First-principles data

Task: estimate the r²SCAN with spin–orbit coupling result for holes in SrLa5F17 [P1].
Answer: thermoelectric power (TEP) at 600 K with doping of 1e+18 per cubic centimetre 788 uV/K, thermoelectric power (TEP) at 600 K with doping of 1e+19 per cubic centimetre 590 uV/K, thermoelectric power (TEP) at 600 K with doping of 1e+20 per cubic centimetre 393 uV/K and thermoelectric power (TEP) at 600 K with doping of 1e+21 per cubic centimetre 202 uV/K